Simulation summary

[GGA-PBEsol] C3Hf2Mo2 (space group R3m, rhombohedral), neutral Hf monovacancy (V_Hf) (3-fold site), 28-atom supercell, referenced to the pure elements: formation energy = 4.25 eV
[GGA-PBEsol] BFeNi(010) surface (space group Ima2, orthorhombic), 10.0 Å slab: near-Fermi-level density of states (DOS, window half-width ≈ 0.2 eV) = 0.756 states/eV per atom, spin polarization around the Fermi energy = -48.73 %, max. atomic spin moment ms = 2.518 μ_B
[BLYP] CrB-type BNi(100) surface, 5.8 Å slab (remark: doubtful: it includes the strain energy of another functional's geometry): specific surface energy = 1.61 J/m2
[GGA-PBEsol] tetragonal AgInSe2, neutral interstitial In (In_i), simulation box of 32 atoms: theoretical HOMO-LUMO energy gap ΔEHL = 0.000 eV
[SevenNet-0 (machine-learned potential)] HfZr2Ti3N6 (space group C2/m): formation energy per atom = -1.75 eV per atom
[PBE+D3] TeZn, (10-10) thin film, ≈11-Å-thick layer: E_vac − E_CBM = 3.19 eV
[r2SCAN meta-GGA] Ge3N4O2Si (space group P1, triclinic), neutral N monovacancy (V_N) (site 1 of 4), 30-atom supercell, referenced to the pure elements (remark: doubtful: it includes the strain energy of another functional's geometry): formation energy = 4.04 eV
[GGA-PBEsol] S2Zr, two-dimensional structure: valence band maximum below the vacuum level = 6.37 eV
[GGA-PBE] MoN (space group P3m1, trigonal), O atom occupying a N lattice site (O_N), 1 out of 18: lattice parameter along the a axis = 2.874 Å, lattice parameter c = 2.880 Å, ⟨d⟩ from the doped site to its 6 NNs = 2.288 Å, atomic volume change ΔΩ/Ω0 = 1.055 %
[r2SCAN+D3(BJ)] Ga3InSe4 (space group Cm, monoclinic), two-dimensional structure, 2L (remark: doubtful): valence band maximum below the vacuum level = 5.87 eV
[PBE+SOC] La, (0001) thin film, thickness of about 9 Å, with substitution of the outermost La by Y: near-Fermi-level density of states (DOS, window half-width ≈ 0.2 eV) = 2.491 states/eV per atom
[GGA-PBEsol] CoNiSi4 (space group R-3m, rhombohedral), neutral Si monovacancy (V_Si) (4-fold site), simulation box of 24 atoms: near-Fermi-level density of states (DOS, window half-width ≈ 0.4 eV) = 0.317 states/eV per atom
[GGA-PBEsol] Br2CsLi (space group P4/nmm, tetragonal): formation energy per atom = -1.80 eV per atom
[GGA-PBEsol] Pb5S4Se3Sn2 (space group C2, monoclinic), neutral H interstitial (H_i), 28-atom supercell, referenced to the pure elements: formation energy = 1.42 eV
[GGA-PBE] AlGa6O12Sc (space group P1, triclinic): crystal density = 5.107 g/cm3, average nearest-neighbour interatomic distance = 1.881 Å, lattice parameter along the a axis = 6.210 Å, length of lattice vector b = 6.387 Å, lattice parameter c = 6.705 Å, mean Sc–neighbor distance (4 nearest neighbors) = 1.976 Å
[r2SCAN meta-GGA] GeO8Pb2Si (space group I-4, tetragonal): theoretical band gap Eg = 0.22 eV